Tl2H2I3Br (Fmm2) (+0.5% biaxial strain in the (001) plane) was studied in DFT-LDA, where its energy difference ΔE with respect to the unstrained lattice equals 0.114 meV/atom and its ⟨σ_∥⟩ (tension positive) equals 0.187 GPa. Within r2SCAN meta-GGA, AgSn2 (Fm-3m) (+1.6% biaxial strain in (111), no Poisson relaxation) is found to have an energy difference ΔE with respect to the unstrained lattice of 4.940 meV/atom and a ⟨σ_∥⟩ (tension positive) of 1.865 GPa. 4H hexagonal elemental silver (+2.4% [11-20] uniaxial strain) was studied in MACE-MPA-0 (machine-learned potential), where its energy difference ΔE with respect to the unstrained lattice equals 1.947 meV/atom and its axial stress under uniaxial loading (tensile positive) equals 1.312 GPa. Sr2PtH4 (I4/mmm) (+2% biaxial strain in the (001) plane, other dimensions held) was studied in GGA-PBEsol, where its energy difference ΔE with respect to the unstrained lattice equals 3.545 meV/atom and its ⟨σ_∥⟩ (tension positive) equals 2.116 GPa. Within rSCAN, InAlPAs (Pmm2) (+3% biaxial strain in (001), no Poisson relaxation) is found to have an energy difference ΔE with respect to the unstrained lattice of 20.49 meV/atom and a ⟨σ_∥⟩ (tension positive) of 4.291 GPa. Ga2AlBP4 (P3m1) (+3% biaxial strain in (10-10), no Poisson relaxation) was studied in r2SCAN meta-GGA, where its energy difference ΔE with respect to the unstrained lattice equals 24.12 meV/atom and its ⟨σ_∥⟩ (tension positive) equals 6.609 GPa. zinc-blende ZnS (F-43m) (-2% biaxial strain in the (110) plane) was studied in GGA-PBEsol, where its energy difference ΔE with respect to the unstrained lattice equals 8.073 meV/atom and its ⟨σ_∥⟩ (tension positive) equals -2.997 GPa. YScInN3 (I4mm) ((001)-plane biaxial strain: +1.6%) was studied in r2SCAN meta-GGA, where its energy difference ΔE with respect to the unstrained lattice equals 5.981 meV/atom and its ⟨σ_∥⟩ (tension positive) equals 4.681 GPa. A15 Ti3Ir (Pm-3n) (+3.6% biaxial strain in (001), no Poisson relaxation) was studied in SevenNet-l3i5 (machine-learned potential), where its energy difference ΔE with respect to the unstrained lattice equals 43.01 meV/atom and its ⟨σ_∥⟩ (tension positive) equals 10.82 GPa. Within DFT-LDA, ordered Ga0.5Al0.5N (P4/nmm) (+1.6% biaxial strain in (001), no Poisson relaxation) is found to have an energy difference ΔE with respect to the unstrained lattice of 7.869 meV/atom and a ⟨σ_∥⟩ (tension positive) of 8.497 GPa. Within DFT-LDA, In2BiSbSe4 (P2/m) (+1.6% biaxial strain in the (001) plane) is found to have an energy difference ΔE with respect to the unstrained lattice of 3.002 meV/atom and a ⟨σ_∥⟩ (tension positive) of 1.151 GPa. Within r2SCAN meta-GGA, Pb6CdSe7 (I4/mmm) ((110)-plane biaxial strain: -0.5%) is found to have an energy difference ΔE with respect to the unstrained lattice of 0.587 meV/atom and a ⟨σ_∥⟩ (tension positive) of -0.668 GPa. Within r2SCAN meta-GGA, ordered In0.25Ga0.75N (Amm2) ((001)-plane biaxial strain: -1%) is found to have an energy difference ΔE with respect to the unstrained lattice of 1.908 meV/atom and a ⟨σ_∥⟩ (tension positive) of -2.375 GPa. Cu2ZnGeTe3S (Cm) (+3.6% [010] uniaxial strain) was studied in r2SCAN+rVV10, where its energy difference ΔE with respect to the unstrained lattice equals 7.411 meV/atom and its axial stress under uniaxial loading (tensile positive) equals 2.660 GPa. Within r2SCAN meta-GGA, ordered Sc0.75Al0.25N (I4/mmm) (+1% biaxial strain in (001), no Poisson relaxation) is found to have an energy difference ΔE with respect to the unstrained lattice of 3.052 meV/atom and a ⟨σ_∥⟩ (tension positive) of 4.836 GPa. Within SCAN, TiSiC2 (P-4m2) (+0.8% [100] uniaxial strain) is found to have an energy difference ΔE with respect to the unstrained lattice of 0.606 meV/atom and an axial stress under uniaxial loading (tensile positive) of 2.453 GPa. Within rVV10, Sb4S3SeTe2 (R3m) (shear strain of +1.8% between the [11-20] and [1-100] directions) is found to have an energy difference ΔE with respect to the unstrained lattice of 0.732 meV/atom and a shearing stress of 0.460 GPa. MgCu2SiS4 (Pmn21) (+1.5% biaxial strain in the (001) plane, other dimensions held) was studied in TM (remark: doubtful: the cell may not be fully relaxed), where its energy difference ΔE with respect to the unstrained lattice equals 3.745 meV/atom and its ⟨σ_∥⟩ (tension positive) equals 2.480 GPa. Pb2Ge2STe3 (R3m) ((0001)-plane biaxial strain: +3.6%) was studied in r2SCAN meta-GGA, where its energy difference ΔE with respect to the unstrained lattice equals 16.44 meV/atom and its ⟨σ_∥⟩ (tension positive) equals 2.406 GPa. Within r2SCAN meta-GGA, In4SnO8 (C2/m) (ε = -2.4% along [001], all other strain components zero) is found to have an energy difference ΔE with respect to the unstrained lattice of 5.187 meV/atom and an axial stress under uniaxial loading (tensile positive) of -4.749 GPa. Within DFT-LDA, orthorhombic cesium lead tribromide (-0.8% [001] uniaxial strain) is found to have an energy difference ΔE with respect to the unstrained lattice of 0.179 meV/atom and an axial stress under uniaxial loading (tensile positive) of -0.212 GPa. Au3Ag2 (C2/m) (-2.4% biaxial strain in the (001) plane) was studied in GGA-PBEsol (remark: doubtful), where its energy difference ΔE with respect to the unstrained lattice equals 7.759 meV/atom. chalcopyrite Ga0.5Al0.5P ((001)-plane biaxial strain: +3%) was studied in GFN1-xTB (tight binding), where its energy difference ΔE with respect to the unstrained lattice equals 11.94 meV/atom and its ⟨σ_∥⟩ (tension positive) equals 2.808 GPa. Within DFT-LDA, RbBrF2 (P63/mmc) (-2% biaxial strain in the (0001) plane) is found to have an energy difference ΔE with respect to the unstrained lattice of 1.158 meV/atom and a ⟨σ_∥⟩ (tension positive) of -0.376 GPa. Within GGA-PBEsol, Al3PAsSb (C222) (-3% [010] uniaxial strain) is found to have an energy difference ΔE with respect to the unstrained lattice of 4.231 meV/atom and an axial stress under uniaxial loading (tensile positive) of -1.785 GPa. Within Tersoff (force field), zinc-blende Si0.5Ge0.5 (F-43m) (+0.5% [110] uniaxial strain) is found to have an energy difference ΔE with respect to the unstrained lattice of 0.242 meV/atom and an axial stress under uniaxial loading (tensile positive) of 0.730 GPa. Y2ScInN4 (Cmmm) ((001)-plane biaxial strain: +2.4%) was studied in TM, where its energy difference ΔE with respect to the unstrained lattice equals 16.75 meV/atom and its ⟨σ_∥⟩ (tension positive) equals 8.477 GPa. rock-salt tantalum monocarbide ((110)-plane biaxial strain: -1%) was studied in PET-OMat-S (machine-learned potential), where its energy difference ΔE with respect to the unstrained lattice equals 4.245 meV/atom and its ⟨σ_∥⟩ (tension positive) equals -6.208 GPa. Within DFT-LDA, wurtzite cadmium sulphide (P6_3mc) (-2.25% [1-100] uniaxial strain) is found to have an energy difference ΔE with respect to the unstrained lattice of 1.850 meV/atom and an axial stress under uniaxial loading (tensile positive) of -1.056 GPa. Bi2Sb2S3Te3 (R-3m) (shear strain of +4.5% between the [1-100] and [0001] directions) was studied in HSE06+D3(BJ), where its energy difference ΔE with respect to the unstrained lattice equals 6.246 meV/atom and its shearing stress equals 1.663 GPa. Within Stillinger-Weber (force field), Cd2ZnSeTe2 (I-4m2) (+1.2% shear strain between [001] and [100]) is found to have an energy difference ΔE with respect to the unstrained lattice of 0.339 meV/atom and a shearing stress of 0.304 GPa. Within GGA-PBEsol, TlSbTeO6 (P312) (+2% biaxial strain in (0001), no Poisson relaxation) is found to have an energy difference ΔE with respect to the unstrained lattice of 10.16 meV/atom and a ⟨σ_∥⟩ (tension positive) of 4.720 GPa.